DFT results

| Formula | System | Theory | Remark | Rice-Wang change in the work of separation per solute atom (negative if embrittling) (solute at its most stable site on either fracture surface) [eV] |
|---|---|---|---|---|
| Y at the Σ7 (321)/[1̄11] symmetric tilt GB in bcc Mo | one solute atom per 0.93 nm² | RPBE | only its sign in r2SCAN was checked against measurements | -1.14 |